DFT results

At the HSE06 (partly with r2SCAN force constants) + T-matrix and Boltzmann transport level, a substitutional Sc impurity at the In site (Sc_In) in GaInZnO4 (#160) (ordered structure, neutral charge state, defect concentration 1×10²⁰ cm⁻³) (remark: the same calculation in r2SCAN missed its lab check; the real, disordered material conducts heat much less well) shows a mean inverse phonon lifetime at 0.5 THz from defect-induced force-constant changes alone of 0.00021 ns⁻¹, a mean inverse phonon lifetime at 1 THz from defect-induced force-constant changes alone of 0.0033 ns⁻¹, a mean inverse phonon lifetime at 1.5 THz from defect-induced force-constant changes alone of 0.020 ns⁻¹ and a mean inverse phonon lifetime at 2 THz from defect-induced force-constant changes alone of 0.090 ns⁻¹.